Simulation summary

[OFR2] Hf3Zn2In (P4/mmm, tetragonal), [001] axis strained uniaxially by -0.5%: density of states within about 0.2 eV of the Fermi level = 0.758 states/eV per atom
[DFT (r2SCAN)] Zr3SiSe (Cmcm, orthorhombic), +0.8% equibiaxial strain in (001): density of states within about 0.2 eV of the Fermi level = 0.487 states/eV per atom, energy relative to the unstrained cell = 1.335 meV/atom, mean in-plane stress, positive in tension = 1.223 GPa
[TASK] VW2N3 (Cm, monoclinic), at the lattice parameters of TaW2N3: density of states within about 0.2 eV of the Fermi level = 0.560 states/eV per atom
[DFT (r2SCAN)] L12 ZrRh3 (Pm-3m): density of states within about 0.2 eV of the Fermi level = 0.820 states/eV per atom, mean Fermi velocity = 4.670 10⁵ m/s, Drude plasma energy (mean over directions) = 6.163 eV, resistivity times mean free path, ρλ (mean over directions) = 7.294 10⁻¹⁶ Ω m²
[PBEsol+SOC] Sc2TiN3 (P-3m1, trigonal): density of states within about 0.2 eV of the Fermi level = 0.231 states/eV per atom
[DFT (r2SCAN)] ordered Ta0.5Nb0.5Mo3 (P4/mmm, tetragonal), -1% equibiaxial strain in (100): density of states within about 0.2 eV of the Fermi level = 0.458 states/eV per atom, energy relative to the unstrained cell = 4.151 meV/atom, mean in-plane stress, positive in tension = -4.217 GPa
[LAK] ordered ZrTiGe0.5Si0.5 (P4mm, tetragonal), -1% equibiaxial strain in (001): density of states within about 0.2 eV of the Fermi level = 0.818 states/eV per atom, energy relative to the unstrained cell = 3.336 meV/atom, mean in-plane stress, positive in tension = -2.853 GPa
[r²SCAN-L] HfTiCSb (P-6m2): density of states within about 0.2 eV of the Fermi level = 0.574 states/eV per atom
[r²SCAN+D3(BJ)] LiBaGaBi2 (I-4m2, tetragonal): density of states within about 0.2 eV of the Fermi level = 0.088 states/eV per atom
[hybrid DFT (HSE06)] Ti5Pd (Cmmm, orthorhombic), +3% strain along [100], no Poisson relaxation: density of states within about 0.2 eV of the Fermi level = 0.892 states/eV per atom, energy relative to the unstrained cell = 9.344 meV/atom, uniaxial stress, positive in tension = 6.133 GPa
[HSE03+SOC] Ta4CoSi (I422, tetragonal), [110] axis strained uniaxially by -1.6%: density of states within about 0.2 eV of the Fermi level = 0.714 states/eV per atom, energy relative to the unstrained cell = 4.198 meV/atom, uniaxial stress, positive in tension = -5.330 GPa
[SG4] TiVC (R-3m): density of states within about 0.2 eV of the Fermi level = 0.750 states/eV per atom